stannite-type CuZn2GaSe4 by r2SCAN+rVV10 -> formation enthalpy -0.69 eV atom⁻¹
NiAs-type BaO [P63/mmc] by HSE06 -> computed direct band gap 3.84 eV; vs experiment: BaO (NaCl type, Fm-3m): smallest direct gap 3.98 eV (single crystal, 2 K, direct gap at X point)
tetragonal Cu2CdGeSe4 by r2SCAN -> K_0 64 GPa
zinc-blende GaSb [F-43m] by r2SCAN+rVV10 -> calculated density 5.59 g/cm^3, decomposition energy (negative if stable) -206 meV per atom, cohesive energy 3.12 eV atom⁻¹; vs experiment: density 5.6 g/cm³ (zincblende, 300 K), cohesive energy 3 eV per atom (zincblende)
Lu3Al [P63/mmc] by r2SCAN -> shear modulus G 39 GPa, E-modulus 94 GPa
RbTlTiO3 [Pnma] by r2SCAN+rVV10 -> K_0 30 GPa
Rb2PtC2 [P-3m1] by a photodiode's simulation (drift-diffusion, with HSE06's gap and AMSET on r2SCAN's bands) -> bandwidth (BW) as a photodiode 1.45 GHz, bandwidth-efficiency product (BEP) 1.45 GHz, saturation current density J_sat 66.79 A/cm², QE at 193 nm 100 %
SrLa2Te4 (100) surface [I-42d] by r2SCAN (remark: may be polar) -> γ_surf 0.64 J m-2
ThO2 [Fm-3m] by the Bethe-Salpeter equation for an X-ray absorption spectrum (on r2SCAN's bands) -> O K-edge XANES first-peak cross section (BSE) 1.57 Mb
Lu3AlO6 [Cmc2_1] by r2SCAN+rVV10 -> K_0 170 GPa
Hg3SbI2Cl [Pm] by HSE06 with spin-orbit coupling where it matters -> electron effective mass 0.18 m_e
rock-salt LaS by r2SCAN -> calculated density 5.56 g/cm^3, decomposition energy (negative if stable) -132 meV per atom, cohesive energy 5.88 eV atom⁻¹, electronic density of states at the Fermi level N(E_F) 0.59 per eV per atom; vs experiment: density 5.75 g/cm³ (293 K), cohesive energy 281.16 kcal/mol